## amorphous Si–Te–Se (12 at.% Si, 49 at.% Te and 39 at.% Se)
r²SCAN with HSE06's shift results
remark: a learned potential made the glass; this method failed a lab check: Tauc gap, between like materials
calculated E_Tauc: 0.717 eV

## amorphous H50C35Si8O7 at 1.895 g/cm³
r²SCAN+rVV10 results
remark: a learned potential made the glass
elastic modulus (E): 78.9 GPa
mean bond length: 1.644 Å
formation energy per atom: -0.301 eV per atom
hydrostatic stress (compression positive): 5.6 GPa

## amorphous zirconium titanium oxide (Ti/(Zr+Ti) = 0.37)
r²SCAN+rVV10 results
remark: a learned potential made the glass
volumetric mass density: 4.927 g/cm3
elastic modulus (E): 132 GPa
mean number of nearest neighbours around a cation: 6.19
mean bond length: 2.068 Å
formation energy per atom: -3.53 eV per atom

## amorphous AlBTiOx (Al:B:Ti = 71:24:5)
DFT (r2SCAN) results
remark: a learned potential made the glass
zero-frequency dielectric constant: 7.82

## amorphous SiBZnOx (Si:B:Zn = 60:31:9)
DFT (r2SCAN) results
remark: a learned potential made the glass
zero-frequency dielectric constant: 4.18

## amorphous Ge5Se63Te32
r²SCAN+rVV10 results
remark: a learned potential made the glass
volumetric mass density: 4.806 g/cm3
elastic modulus (E): 14.6 GPa
mean coordination number ⟨r⟩: 2.17
mean bond length: 2.523 Å
formation energy per atom: 0.0597 eV per atom

## amorphous hafnium silicon titanium oxide (Si/(Hf+Si+Ti) = 0.3, Ti/(Hf+Si+Ti) = 0.06)
r²SCAN+rVV10 results
remark: a learned potential made the glass
volumetric mass density: 6.840 g/cm3
elastic modulus (E): 116 GPa
mean number of nearest neighbours around a cation: 5.51
mean bond length: 1.989 Å
formation energy per atom: -3.44 eV per atom

## amorphous Zn55Si25W20 oxide
r²SCAN with HSE06's shift results
remark: a learned potential made the glass
calculated E_Tauc: 4.19 eV
n at 633 nm: 1.811